Calculated properties

Crystal	Symmetry	System	Method	Result
monoclinic HfPtRuSb2Ti	Cc	under uniaxial strain of +1.6% in the [010] direction	r2SCAN	first-shell Ti bond distance (max.) 3.239 Å; mean ε_trans -0.475 %
orthorhombic Nb6TiZr2	Fmmm	P = 6 GPa	r2SCAN	first-shell Ti bond distance (max.) 3.272 Å; (V − V0)/V0 -4.180 %